r2SCAN+rVV10 gives the reaction Si-O + HCl → Si-Cl + H-O of one molecule with one Si-O bond in amorphous Si40O70 (SiOₓ, x = 1.75) (pristine network before the molecule arrives, at one representative 1.62 Å bond from the attacked Si in its SiO4 unit to the leaving O, which bridges 2 Si at 127°) (remark: the glass is a bond-switching model) a net Bader charge of the silicon atom under attack of 3.26 e and a Bader effective charge of the departing O atom of -1.63 e. r2SCAN+rVV10 gives the reaction Si-N + H2 → Si-H + H-N of one molecule with one Si-N bond in amorphous-phase Hf2Si2O5N2 (encounter complex before reaction, one 1.69 Å bond chosen as representative, attacked Si (2 O, 2 N), leaving N (3 Si, at 120° and 151° to the bond)) (remark: a learned potential made the glass) a net Bader charge of the silicon atom under attack of 3.16 e, a Bader effective charge of the departing N atom of -2.32 e, a QTAIM charge of the molecule's attacking H atom of -0.01 e and a Bader charge of the transferred hydrogen of 0.00 e. r2SCAN+rVV10 gives the reaction Si-O + HBr → Si-Br + H-O of one molecule with one Si-O bond in amorphous SiOCN with 11 at.% H (Si40O40N18C10H14 model) (unreacted molecule next to one representative bond, d(Si–O) = 1.64 Å, ∠Si–O–Si = 120°, attacked Si bound to 2 O + 2 C, leaving O to 2 Si) (remark: the glass is a bond-switching model) a net Bader charge of the silicon atom under attack of 2.98 e, a Bader effective charge of the departing O atom of -1.64 e, a Bader charge of the bromine from the molecule of -0.08 e and a Bader charge of the transferred hydrogen of 0.12 e. r2SCAN+rVV10 predicts that the reaction Si-O + HF → Si-F + H-O of one molecule with one Si-O bond in amorphous-phase La2Si2O7 (pristine network before the molecule arrives, at one representative 1.66 Å bond from the attacked Si in its SiO4 unit to the leaving O, which bridges 2 Si at 118°) (remark: a learned potential made the glass) has a net Bader charge of the silicon atom under attack of 3.21 e and a Bader effective charge of the departing O atom of -1.65 e.